* As2Se2S, nanosheet: MACE-MPA-0 (machine-learned potential) enthalpy of mixing from the two-dimensional end members As2Se3 and As2S3 of the same structure type 1.815 meV/atom